Computed values

Formula  System  Theory  Remark  log10 of the uptake rate ratio of W(110) to Si3N4 at 150 °C
uncovered W(110) vs. NH2/NH-terminated amorphous Si3N4 (4.3 and 4.3 per nm² respectively)  initial uptake of tetrakis(tert-butoxo)hafnium after the inhibitor trimethoxy(propyl)silane (100 Pa; a full layer wherever it stays), precursor partial pressure 10 Pa  transition-state theory on optB88-vdW//r2SCAN+rVV10 (no better than guessing on published processes)  r2SCAN+rVV10 missed its lab check on sticking probabilities; first steps on ideal surfaces, not a film's selectivity; one patch of a glass that a learned potential made; the slab has a lower form; this approach missed its lab check on selectivity  -16.6